DFT results

r²SCAN gives Ba<sub>2</sub>Ir<sub>2</sub>O<sub>3</sub>S (space group Pm, monoclinic) (remark: doubtful: the cell and its end members may not have kept one structure) a mixing energy relative to BaIrO<sub>2</sub> and BaIrS<sub>2</sub> in the Cmcm structure of 79.72 meV per atom.